Relaxed structures from a DFT study of Sn on Ga's site next to a vacancy of Ga in GaAs (F-43m)

They can include metastable forms and reference structures, such as a clean host or a free molecule. Learned potentials proposed many of the starting structures, and made any amorphous part.

A periodic cell (As128Ga126Sn, charge -2), relaxed in DD-r2SCAN (8.6% exact exchange):
255
Lattice="-11.3151 11.3151 11.3151 11.3151 -11.3151 11.3151 11.3151 11.3151 -11.3151" pbc="T T T"
Ga 11.315 8.483 -8.475
Ga 8.482 11.316 -8.475
As 7.075 7.075 -7.073
As 12.737 7.07 -7.065
As 9.909 9.91 -7.068
As 7.07 12.737 -7.065
Ga 11.316 5.659 -5.655
Ga 8.491 8.492 -5.659
Ga 5.658 11.317 -5.655
Ga 5.662 5.663 -5.644
As 7.069 4.24 -4.238
As 12.729 4.242 -4.24
As 4.24 7.069 -4.238
As 9.903 7.075 -4.244
As 7.074 9.904 -4.243
As 4.241 12.729 -4.24
Ga 11.303 2.834 -2.824
Ga 5.596 2.921 -2.761
Ga 2.92 5.596 -2.761
Ga 8.474 5.664 -2.832
Ga 14.145 5.658 -2.828
Ga 5.663 8.475 -2.832
Ga 11.318 8.493 -2.835
Ga 2.833 11.304 -2.824
Ga 8.492 11.319 -2.835
Ga 5.658 14.146 -2.828
As 7.034 1.424 -1.408
As 12.725 1.417 -1.413
As 18.39 1.419 -1.415
As 9.888 4.243 -1.413
As 15.561 4.244 -1.413
As 1.423 7.034 -1.408
As 7.06 7.061 -1.408
As 12.728 7.073 -1.415
As 4.242 9.888 -1.413
As 9.9 9.901 -1.415
As 1.416 12.725 -1.413
As 7.073 12.728 -1.415
As 4.244 15.561 -1.413
As 1.419 18.39 -1.415
As 1.67 1.671 -1.33
As 4.096 4.096 -1.279
Sn 0.082 0.083 -0.081
Ga 5.583 5.583 -0.084
Ga 11.304 0.005 0.005
Ga 16.971 0.005 -0.007
Ga 8.449 2.83 0
Ga 14.141 2.832 -0.001
Ga 11.304 5.656 -0.006
Ga 2.829 8.45 0
Ga 8.476 8.476 -0.012
Ga 0.004 11.305 0.005
Ga 5.655 11.305 -0.006
Ga 2.831 14.141 -0.001
Ga 5.596 0.077 0.094
Ga 0.077 5.597 0.094
As 4.098 1.568 1.264
As 1.568 4.098 1.264
As 7.069 -1.405 1.409
As 12.727 -1.412 1.414
As 18.384 -1.409 1.414
As 9.888 1.416 1.412
As 15.559 1.418 1.413
As 7.032 4.236 1.406
As 12.725 4.244 1.413
As 4.236 7.033 1.406
As -1.406 7.069 1.409
As 9.891 7.066 1.412
As 1.416 9.888 1.412
As 7.066 9.891 1.412
As -1.412 12.728 1.414
As 4.243 12.725 1.413
As 1.418 15.56 1.413
As -1.409 18.385 1.414
As 1.502 -1.448 1.49
As -1.449 1.503 1.49
Ga 5.673 -2.815 2.835
Ga 11.318 -2.831 2.835
Ga 16.972 -2.828 2.832
Ga 8.477 -0.003 2.836
Ga 14.144 0.001 2.828
Ga 2.963 0.101 2.799
Ga 5.589 2.748 2.759
Ga 11.306 2.822 2.823
Ga 16.977 2.836 2.825
Ga 0.1 2.964 2.799
Ga 2.748 5.589 2.759
Ga 8.456 5.634 2.803
Ga -2.816 5.673 2.835
Ga 14.141 5.658 2.826
Ga -0.004 8.478 2.836
Ga 5.634 8.457 2.803
Ga 11.307 8.48 2.821
Ga -2.831 11.319 2.835
Ga 2.822 11.306 2.823
Ga 8.479 11.308 2.821
Ga 0.001 14.145 2.828
Ga 5.658 14.141 2.826
Ga -2.829 16.973 2.832
Ga 2.835 16.978 2.825
As 7.079 -4.245 4.247
As 12.732 -4.243 4.247
As 9.904 -1.416 4.246
As 15.558 -1.411 4.243
As 1.425 1.426 4.215
As 7.064 1.422 4.234
As 12.728 1.414 4.243
As 4.238 4.238 4.205
As 9.89 4.239 4.232
As 15.559 4.247 4.244
As -4.245 7.079 4.247
As 1.421 7.065 4.234
As 7.062 7.063 4.231
As 12.728 7.073 4.241
As -1.416 9.904 4.246
As 4.238 9.891 4.232
As 9.897 9.898 4.237
As -4.243 12.732 4.247
As 1.413 12.728 4.243
As 7.072 12.729 4.241
As -1.412 15.558 4.243
As 4.246 15.559 4.244
As 4.253 -1.413 4.252
As -1.413 4.253 4.252
Ga 0.027 0.028 5.639
Ga 2.836 2.837 5.629
Ga 8.479 2.817 5.648
Ga 5.636 5.636 5.628
Ga 11.31 5.645 5.641
Ga 2.817 8.48 5.648
Ga 8.476 8.476 5.638
Ga 5.645 11.31 5.641
Ga 5.666 -5.658 5.662
Ga 11.335 -5.669 5.676
Ga 2.841 -2.82 5.658
Ga 8.499 -2.836 5.668
Ga 14.153 -2.835 5.666
Ga 5.675 -0.002 5.656
Ga 11.32 -0.008 5.664
Ga -2.821 2.842 5.658
Ga 14.145 2.827 5.656
Ga -5.659 5.666 5.662
Ga -0.002 5.675 5.656
Ga -2.837 8.499 5.668
Ga -5.67 11.336 5.676
Ga -0.009 11.32 5.664
Ga 11.311 11.311 5.657
Ga 2.827 14.145 5.656
Ga -2.835 14.154 5.666
As 7.081 -7.071 7.076
As 12.745 -7.06 7.092
As 4.247 -4.245 7.076
As 9.911 -4.248 7.079
As 1.417 -1.408 7.067
As 7.081 -1.417 7.078
As 12.731 -1.423 7.078
As -1.408 1.418 7.067
As 4.245 1.417 7.062
As 9.902 1.413 7.072
As -4.245 4.247 7.076
As 1.416 4.245 7.062
As 7.066 4.241 7.061
As 12.728 4.243 7.069
As -7.071 7.082 7.076
As -1.418 7.082 7.078
As 4.241 7.067 7.061
As 9.894 7.059 7.055
As -4.249 9.912 7.079
As 1.413 9.903 7.072
As 7.059 9.894 7.055
As -7.06 12.746 7.092
As -1.423 12.731 7.078
As 4.243 12.729 7.069
Ga 11.333 8.465 8.445
Ga 8.464 11.334 8.445
Ga 8.514 -5.674 8.504
Ga 11.34 -2.857 8.51
Ga 5.667 -2.832 8.491
Ga 2.837 0.005 8.479
Ga 8.497 -0.007 8.493
Ga 0.005 2.837 8.479
Ga 5.657 2.824 8.479
Ga 11.318 2.823 8.485
Ga 8.481 5.647 8.477
Ga -2.833 5.668 8.491
Ga 2.824 5.658 8.479
Ga 14.146 5.66 8.482
Ga -5.674 8.515 8.504
Ga -0.008 8.497 8.493
Ga 5.647 8.482 8.477
Ga -2.857 11.34 8.51
Ga 2.822 11.319 8.485
Ga 5.66 14.146 8.482
As 9.834 9.834 9.833
As 9.945 -7.068 9.906
As 7.082 -4.246 9.902
As 4.246 -1.414 9.899
As 9.909 -1.423 9.903
As 1.415 1.415 9.897
As 7.074 1.413 9.899
As -1.414 4.246 9.899
As 4.239 4.239 9.896
As 9.901 4.241 9.898
As -4.247 7.083 9.902
As 1.413 7.074 9.899
As 7.06 7.06 9.893
As -7.068 9.946 9.906
As -1.423 9.909 9.903
As 4.241 9.902 9.898
Ga 8.493 -8.449 11.291
Ga 5.661 -5.65 11.317
Ga 2.827 -2.826 11.313
Ga 8.495 -2.833 11.326
Ga 0 0 11.311
Ga 5.658 0.002 11.318
Ga -2.827 2.828 11.313
Ga 2.827 2.827 11.315
Ga 8.487 2.826 11.316
Ga 5.649 5.649 11.314
Ga -5.651 5.661 11.317
Ga 0.001 5.658 11.318
Ga 11.319 5.656 11.308
Ga -8.45 8.493 11.292
Ga -2.834 8.496 11.326
Ga 2.826 8.487 11.316
Ga 8.46 8.46 11.33
As 7.074 -7.059 12.733
As 4.242 -4.238 12.73
As 1.412 -1.414 12.729
As 7.072 -1.412 12.73
As -1.414 1.413 12.729
As 4.242 1.416 12.732
As -4.239 4.242 12.73
As 1.416 4.243 12.732
As 7.072 4.243 12.73
As -7.059 7.075 12.733
As -1.412 7.073 12.73
As 4.242 7.072 12.73
Ga 5.655 -2.821 14.149
Ga 2.824 0.002 14.15
Ga 0.002 2.825 14.15
Ga -2.822 5.656 14.149
Ga 5.655 2.833 14.153
Ga 2.832 5.655 14.153
As 4.244 -1.407 15.563
As 1.417 1.418 15.566
As -1.408 4.244 15.563
As 4.245 4.245 15.567
Ga 2.825 -2.822 16.975
Ga -2.823 2.825 16.975
Ga 2.831 2.832 17
As 1.424 -1.4 18.388
As -1.4 1.424 18.388
Ga 2.782 0.066 19.836
Ga 0.066 2.782 19.836

A periodic cell (As128Ga126Sn, net moment 2 μB), relaxed in r2SCAN:
255
Lattice="-11.3357 11.3357 11.3357 11.3357 -11.3357 11.3357 11.3357 11.3357 -11.3357" pbc="T T T"
Ga 11.325 8.489 -8.482
Ga 8.488 11.326 -8.482
As 7.083 7.085 -7.081
As 12.757 7.082 -7.077
As 9.921 9.923 -7.076
As 7.08 12.758 -7.077
Ga 5.663 5.664 -5.661
Ga 11.333 5.665 -5.661
Ga 8.498 8.5 -5.662
Ga 5.663 11.334 -5.661
As 7.069 4.249 -4.238
As 12.753 4.25 -4.248
As 4.247 7.07 -4.237
As 9.916 7.084 -4.247
As 7.082 9.917 -4.247
As 4.249 12.754 -4.248
Ga 5.626 2.843 -2.798
Ga 11.331 2.836 -2.832
Ga 17.002 2.839 -2.838
Ga 2.841 5.627 -2.798
Ga 8.492 5.664 -2.829
Ga 14.168 5.673 -2.836
Ga 5.663 8.493 -2.829
Ga 11.334 8.502 -2.832
Ga 2.834 11.332 -2.831
Ga 8.501 11.335 -2.832
Ga 5.671 14.17 -2.836
Ga 2.838 17.003 -2.838
As 7.071 1.419 -1.412
As 12.75 1.418 -1.417
As 18.419 1.422 -1.418
As 9.914 4.249 -1.415
As 15.587 4.255 -1.418
As 1.417 7.072 -1.412
As 7.076 7.077 -1.413
As 12.752 7.086 -1.417
As 4.248 9.915 -1.415
As 9.915 9.916 -1.416
As 1.417 12.751 -1.416
As 7.085 12.754 -1.417
As 4.253 15.588 -1.418
As 1.42 18.421 -1.417
As 1.677 1.68 -1.339
As 4.197 4.199 -1.341
Ga 11.33 0.004 0.002
Ga 16.998 0.006 -0.003
Ga 5.605 0.066 0.03
Ga 8.484 2.839 0.003
Ga 14.166 2.837 -0.002
Ga 0.063 5.607 0.029
Ga 5.638 5.639 -0.004
Ga 11.331 5.667 -0.002
Ga 2.838 8.485 0.003
Ga 8.495 8.496 0.003
Ga 0.003 11.332 0.002
Ga 5.666 11.333 -0.002
Ga 11.333 11.335 0.001
Ga 2.835 14.168 -0.002
Ga 0.004 17 -0.003
As 4.155 1.569 1.322
As 1.564 4.158 1.323
As 7.062 -1.391 1.411
As 12.751 -1.414 1.417
As 18.415 -1.412 1.419
As 9.912 1.419 1.415
As 15.585 1.419 1.419
As 7.076 4.251 1.428
As 12.75 4.251 1.416
As -1.393 7.063 1.412
As 4.25 7.078 1.427
As 9.917 7.083 1.416
As 1.418 9.913 1.415
As 7.082 9.918 1.416
As -1.416 12.752 1.417
As 4.25 12.752 1.416
As 1.417 15.587 1.419
As -1.414 18.416 1.419
As 1.496 -1.458 1.484
As -1.461 1.498 1.484
Ga 5.672 -2.822 2.832
Ga 11.333 -2.831 2.834
Ga 16.998 -2.836 2.839
Ga 8.492 0.005 2.834
Ga 14.166 -0.001 2.837
Ga 2.909 0.091 2.812
Ga 5.63 2.806 2.806
Ga 11.331 2.831 2.83
Ga 17.002 2.839 2.833
Ga 0.088 2.909 2.813
Ga 2.805 5.631 2.806
Ga -2.823 5.673 2.833
Ga 8.496 5.664 2.83
Ga 14.168 5.669 2.832
Ga 0.004 8.493 2.834
Ga 5.662 8.497 2.83
Ga 11.334 8.5 2.829
Ga -2.832 11.334 2.834
Ga 2.829 11.333 2.83
Ga 8.498 11.336 2.829
Ga -0.003 14.168 2.837
Ga 5.667 14.169 2.832
Ga -2.838 17 2.839
Ga 2.837 17.003 2.833
As 12.751 -4.25 4.25
As 4.259 -1.401 4.247
As 9.916 -1.414 4.25
As 1.423 1.424 4.249
As 7.08 1.422 4.249
As 9.917 4.248 4.247
As -1.403 4.261 4.248
As 4.258 4.259 4.248
As 1.421 7.081 4.249
As 7.082 7.084 4.249
As 12.752 7.086 4.249
As -1.416 9.917 4.25
As 4.246 9.918 4.246
As 9.915 9.917 4.242
As -4.251 12.752 4.25
As 7.084 12.754 4.249
As 7.086 -4.247 4.251
As 15.585 -1.42 4.258
As 12.752 1.418 4.251
As 15.586 4.254 4.252
As -4.249 7.087 4.251
As 1.416 12.753 4.251
As -1.422 15.586 4.258
As 4.253 15.588 4.252
Ga 5.67 -5.665 5.668
Ga 11.341 -5.671 5.67
Ga 2.835 -2.82 5.664
Ga 8.505 -2.834 5.67
Ga 14.165 -2.843 5.678
Ga 0.01 0.011 5.669
Ga 5.676 0.005 5.671
Ga 11.335 -0.001 5.668
Ga -2.821 2.837 5.664
Ga 2.843 2.845 5.661
Ga 8.498 2.834 5.665
Ga 14.17 2.834 5.667
Ga -5.667 5.672 5.668
Ga 0.004 5.678 5.671
Ga 5.664 5.666 5.666
Ga 11.337 5.659 5.657
Ga -2.836 8.506 5.67
Ga 2.833 8.5 5.665
Ga 8.498 8.5 5.657
Ga -5.673 11.342 5.67
Ga -0.002 11.336 5.668
Ga 5.658 11.338 5.657
Ga 11.329 11.33 5.659
Ga -2.844 14.167 5.677
Ga 2.833 14.171 5.667
As 7.09 -7.082 7.086
As 12.748 -7.087 7.088
As 9.923 -4.253 7.086
As 4.253 -4.245 7.081
As 1.417 -1.414 7.087
As 7.09 -1.417 7.089
As 12.751 -1.419 7.088
As -1.415 1.419 7.087
As 4.252 1.419 7.085
As 9.918 1.417 7.085
As -4.246 4.255 7.082
As 1.418 4.253 7.085
As 7.084 4.251 7.086
As 12.753 4.251 7.084
As -7.084 7.092 7.086
As -1.419 7.091 7.089
As 4.249 7.085 7.086
As 9.912 7.071 7.07
As -4.254 9.924 7.086
As 1.415 9.92 7.085
As 7.069 9.914 7.069
As -7.089 12.75 7.088
As -1.421 12.753 7.088
As 4.249 12.755 7.084
Ga 8.518 -5.678 8.508
Ga 5.673 -2.835 8.503
Ga 11.341 -2.843 8.508
Ga 2.838 0.003 8.503
Ga 8.506 -0.001 8.505
Ga 0.002 2.84 8.503
Ga 5.668 2.833 8.502
Ga 11.338 2.833 8.5
Ga -2.836 5.675 8.504
Ga 2.831 5.67 8.502
Ga 8.502 5.662 8.5
Ga -5.679 8.52 8.508
Ga -0.002 8.507 8.505
Ga 5.66 8.503 8.5
Ga 11.354 8.475 8.46
Ga -2.844 11.342 8.508
Ga 2.831 11.339 8.5
Ga 8.473 11.356 8.46
As 9.851 9.852 9.844
As 9.954 -7.095 9.908
As 7.093 -4.256 9.918
As 4.253 -1.418 9.919
As 9.923 -1.42 9.92
As 1.415 1.416 9.919
As 7.087 1.417 9.92
As 4.247 4.249 9.918
As 9.921 4.25 9.919
As -1.419 4.255 9.92
As -4.258 7.094 9.918
As 1.415 7.088 9.921
As 7.076 7.077 9.914
As -1.422 9.925 9.92
As 4.248 9.922 9.919
As -7.097 9.956 9.909
Ga 8.493 -8.464 11.312
Ga 5.664 -5.66 11.335
Ga 2.832 -2.831 11.336
Ga 8.517 -2.848 11.335
Ga 5.673 -0.003 11.336
Ga -2.832 2.834 11.336
Ga 2.831 2.833 11.337
Ga 8.503 2.833 11.337
Ga -5.661 5.666 11.335
Ga -0.005 5.674 11.336
Ga 5.661 5.663 11.337
Ga -8.465 8.495 11.312
Ga -2.849 8.519 11.336
Ga 2.831 8.505 11.337
Ga 8.476 8.477 11.356
As 7.08 -7.073 12.755
As 4.248 -4.247 12.753
As 1.416 -1.415 12.752
As 7.094 -1.424 12.752
As -1.417 1.418 12.752
As 4.253 1.416 12.753
As -4.248 4.25 12.753
As 1.414 4.254 12.753
As 7.085 4.251 12.752
As -7.075 7.081 12.755
As -1.426 7.095 12.752
As 4.249 7.087 12.752
Ga 5.669 -2.832 14.169
Ga 2.832 0.002 14.171
Ga 0.001 2.833 14.171
Ga 5.668 2.835 14.17
Ga -2.834 5.67 14.169
Ga 2.834 5.669 14.17
As 4.252 -1.414 15.586
As 1.418 1.419 15.589
As -1.416 4.253 15.586
As 4.25 4.251 15.585
Ga 2.834 -2.831 17.002
Ga -2.833 2.835 17.001
Ga 2.836 2.838 17.011
As 1.418 -1.409 18.413
As -1.411 1.42 18.412
Ga 2.77 0.053 19.858
Ga 0.051 2.771 19.857
Sn 0.078 0.08 22.583

A periodic cell (As128Ga126Sn, charge -2), relaxed in r2SCAN:
255
Lattice="-11.3357 11.3357 11.3357 11.3357 -11.3357 11.3357 11.3357 11.3357 -11.3357" pbc="T T T"
Ga 11.336 8.498 -8.491
Ga 8.497 11.336 -8.491
As 7.088 7.088 -7.086
As 12.76 7.083 -7.078
As 9.928 9.928 -7.081
As 7.082 12.76 -7.078
Ga 5.673 5.673 -5.655
Ga 11.337 5.669 -5.666
Ga 8.507 8.507 -5.67
Ga 5.669 11.337 -5.666
As 9.921 7.088 -4.251
As 7.087 9.922 -4.251
As 7.081 4.248 -4.245
As 12.752 4.25 -4.248
As 4.247 7.081 -4.245
As 4.249 12.752 -4.248
Ga 11.324 2.839 -2.829
Ga 5.605 2.926 -2.766
Ga 2.926 5.606 -2.766
Ga 8.489 5.674 -2.837
Ga 14.171 5.669 -2.833
Ga 5.673 8.49 -2.837
Ga 11.339 8.508 -2.84
Ga 2.839 11.324 -2.829
Ga 8.508 11.339 -2.84
Ga 5.668 14.172 -2.833
As 7.046 1.426 -1.411
As 12.748 1.419 -1.415
As 18.424 1.422 -1.418
As 9.906 4.25 -1.415
As 15.589 4.252 -1.416
As 1.426 7.046 -1.411
As 7.072 7.072 -1.41
As 12.751 7.086 -1.418
As 4.25 9.906 -1.415
As 9.918 9.918 -1.418
As 1.419 12.748 -1.415
As 7.085 12.751 -1.418
As 4.252 15.589 -1.416
As 1.421 18.424 -1.418
As 1.679 1.679 -1.329
As 4.1 4.1 -1.279
Sn 0.083 0.083 -0.081
Ga 5.592 5.593 -0.084
Ga 11.325 0.005 0.005
Ga 17.002 0.005 -0.007
Ga 8.465 2.835 0
Ga 14.167 2.837 -0.001
Ga 11.325 5.666 -0.006
Ga 2.834 8.465 0
Ga 8.491 8.491 -0.012
Ga 0.004 11.325 0.005
Ga 5.665 11.326 -0.006
Ga 2.836 14.167 -0.001
Ga 5.606 0.078 0.094
Ga 0.077 5.606 0.095
As 4.102 1.574 1.264
As 1.573 4.103 1.264
As 7.081 -1.407 1.412
As 12.751 -1.414 1.417
As 18.417 -1.411 1.417
As 9.906 1.419 1.415
As 15.587 1.421 1.416
As 7.044 4.243 1.408
As 12.748 4.252 1.416
As 4.243 7.045 1.408
As -1.407 7.082 1.412
As 9.909 7.079 1.414
As 1.419 9.906 1.415
As 7.078 9.909 1.414
As 4.251 12.749 1.416
As -1.415 12.751 1.417
As 1.42 15.588 1.416
As -1.412 18.418 1.417
As 1.507 -1.452 1.494
As -1.452 1.508 1.494
Ga 5.683 -2.82 2.84
Ga 11.339 -2.836 2.84
Ga 17.003 -2.833 2.837
Ga 8.493 -0.003 2.841
Ga 14.17 0.001 2.833
Ga 2.97 0.101 2.804
Ga 5.599 2.753 2.764
Ga 11.326 2.827 2.828
Ga 17.008 2.841 2.83
Ga 0.101 2.97 2.804
Ga 2.752 5.599 2.764
Ga 8.471 5.644 2.807
Ga -2.821 5.684 2.84
Ga 14.167 5.669 2.831
Ga -0.004 8.493 2.841
Ga 5.644 8.472 2.807
Ga 11.328 8.495 2.826
Ga -2.837 11.34 2.84
Ga 2.827 11.327 2.828
Ga 8.494 11.328 2.826
Ga 0.001 14.171 2.833
Ga 5.668 14.167 2.832
Ga -2.834 17.004 2.837
Ga 2.841 17.009 2.83
As 1.428 1.428 4.222
As 7.076 1.424 4.241
As 4.245 4.246 4.212
As 9.908 4.246 4.24
As 1.424 7.077 4.241
As 7.075 7.075 4.239
As 12.751 7.086 4.249
As 4.246 9.909 4.24
As 9.915 9.916 4.244
As 7.086 12.752 4.249
As 7.092 -4.253 4.255
As 12.755 -4.251 4.255
As 4.261 -1.414 4.259
As 9.922 -1.419 4.254
As 15.586 -1.414 4.251
As 12.751 1.416 4.25
As -1.415 4.261 4.259
As 15.587 4.254 4.251
As -4.253 7.092 4.255
As -1.419 9.922 4.254
As -4.251 12.756 4.255
As 1.416 12.751 4.251
As -1.415 15.586 4.251
As 4.254 15.588 4.251
Ga 0.027 0.028 5.649
Ga 2.841 2.842 5.639
Ga 5.646 5.646 5.638
Ga 8.491 8.492 5.648
Ga 5.676 -5.669 5.672
Ga 11.356 -5.68 5.686
Ga 2.847 -2.825 5.668
Ga 8.514 -2.841 5.678
Ga 14.179 -2.84 5.676
Ga 5.685 -0.001 5.666
Ga 11.341 -0.008 5.674
Ga -2.826 2.847 5.668
Ga 8.495 2.822 5.658
Ga 14.17 2.832 5.666
Ga -5.669 5.677 5.672
Ga -0.002 5.686 5.667
Ga 11.33 5.655 5.651
Ga -2.842 8.515 5.678
Ga 2.822 8.495 5.658
Ga -0.009 11.341 5.674
Ga 5.655 11.331 5.651
Ga 11.331 11.332 5.667
Ga -5.68 11.356 5.686
Ga -2.841 14.18 5.676
Ga 2.832 14.171 5.666
As 7.094 -7.083 7.089
As 12.769 -7.072 7.105
As 4.255 -4.252 7.088
As 9.93 -4.256 7.092
As 1.42 -1.41 7.08
As 7.094 -1.42 7.091
As 12.754 -1.425 7.091
As -1.411 1.42 7.08
As 4.253 1.419 7.075
As 9.92 1.415 7.085
As 7.079 4.249 7.074
As -4.253 4.255 7.088
As 1.419 4.253 7.075
As 12.752 4.251 7.082
As -7.084 7.095 7.089
As -1.421 7.095 7.091
As 4.248 7.079 7.074
As 9.911 7.072 7.067
As -4.257 9.93 7.092
As 1.415 9.921 7.085
As 7.071 9.912 7.067
As -7.073 12.769 7.105
As -1.426 12.755 7.091
As 4.25 12.752 7.082
Ga 8.53 -5.684 8.52
Ga 11.361 -2.862 8.526
Ga 5.678 -2.838 8.506
Ga 2.842 0.005 8.495
Ga 8.513 -0.007 8.509
Ga 0.005 2.842 8.495
Ga 5.668 2.829 8.494
Ga 11.339 2.828 8.5
Ga -2.838 5.678 8.506
Ga 2.829 5.668 8.494
Ga 8.497 5.657 8.492
Ga 14.171 5.67 8.497
Ga -5.685 8.531 8.52
Ga -0.008 8.513 8.509
Ga 5.657 8.497 8.492
Ga 11.354 8.48 8.46
Ga 2.827 11.339 8.5
Ga -2.863 11.361 8.526
Ga 8.479 11.355 8.46
Ga 5.67 14.172 8.497
As 9.85 9.851 9.849
As 9.964 -7.08 9.924
As 7.096 -4.254 9.92
As 4.253 -1.416 9.918
As 9.927 -1.426 9.921
As 1.417 1.418 9.915
As 7.087 1.416 9.918
As 4.246 4.247 9.914
As 9.919 4.249 9.916
As -1.417 4.254 9.918
As -4.255 7.096 9.92
As 1.415 7.087 9.918
As 7.072 7.073 9.911
As -1.426 9.928 9.921
As 4.249 9.92 9.916
As -7.081 9.965 9.924
Ga 8.508 -8.464 11.312
Ga 5.671 -5.661 11.337
Ga 2.832 -2.831 11.334
Ga 8.511 -2.839 11.346
Ga -0.001 0 11.331
Ga 5.668 0.001 11.339
Ga -2.832 2.833 11.334
Ga 2.832 2.832 11.336
Ga 8.502 2.832 11.336
Ga -5.661 5.671 11.337
Ga 0.001 5.669 11.339
Ga 5.659 5.659 11.335
Ga 11.34 5.667 11.329
Ga -8.465 8.509 11.312
Ga -2.839 8.511 11.347
Ga 2.831 8.503 11.337
Ga 8.475 8.475 11.35
As 7.087 -7.071 12.756
As 4.249 -4.246 12.753
As 1.415 -1.416 12.752
As 7.085 -1.415 12.754
As -1.417 1.415 12.752
As 4.25 1.419 12.756
As -4.246 4.25 12.753
As 1.418 4.25 12.755
As 7.085 4.25 12.753
As -7.072 7.088 12.756
As -1.415 7.086 12.754
As 4.25 7.085 12.753
Ga 5.665 -2.826 14.175
Ga 2.829 0.002 14.175
Ga 0.002 2.83 14.175
Ga 5.665 2.838 14.178
Ga -2.827 5.666 14.175
Ga 2.837 5.666 14.178
As 4.251 -1.41 15.592
As 1.42 1.42 15.594
As -1.41 4.252 15.592
As 4.252 4.253 15.595
Ga 2.83 -2.827 17.007
Ga -2.827 2.83 17.007
Ga 2.836 2.837 17.031
As 1.427 -1.401 18.423
As -1.402 1.427 18.423
Ga 2.787 0.068 19.873
Ga 0.067 2.787 19.873
